Mg at the Σ5 (001) twist grain boundary in fcc Ir, one segregated atom for every 0.74 nm² of boundary by DFT-PBEsol (remark: only its sign in r2SCAN was checked against measurements) => change in ideal work of separation per segregant atom, Rice-Wang thermodynamic model, segregant remaining at its as-fractured site (negative if embrittling) -0.54 eV
Ni at the Σ13 (314̄0) symmetric tilt grain boundary about [0001] in hcp Ru, one segregated atom for every 0.83 nm² of boundary by DFT (r2SCAN) (remark: only its sign was checked against measurements; the host has moments that may be an artifact) => Rice-Wang change in work of separation per solute atom, solute at its most stable site on either fracture surface (negative if embrittling) -0.30 eV, change in ideal work of separation per area, solute in its most stable free-surface site on either side -0.06 J m-2
Sn at the Σ11 (113)[11̄0] symmetric tilt grain boundary in bcc Mo, one segregated atom for every 0.99 nm² of boundary by DFT-PBEsol (remark: only its sign in r2SCAN was checked against measurements) => change in ideal work of separation per segregant atom, Rice-Wang thermodynamic model, segregant remaining at its as-fractured site (negative if embrittling) -1.12 eV
Al substituting for Si at the coincidence interface of Si-terminated CoSi2(111) with N-terminated WC-type TaN(0001), one solute atom per 0.86 nm², matched at 7:12 surface cells, rotated by 10.9°, TaN strained by -2.2% and -2.2% by DFT (r2SCAN) (remark: this method missed its lab check; an idealized interface, with no sites tried inside the TaN; a lower structure may exist; the clean interface may be only metastable; the conductor would break within itself first; the fracture surfaces are metastable) => Rice-Wang strengthening energy per solute atom (positive = strengthening, negative = embrittling), solute remaining on the CoSi₂ surface 0.83 eV, ΔW_sep/A, solute on the CoSi₂ fracture surface 0.16 J m-2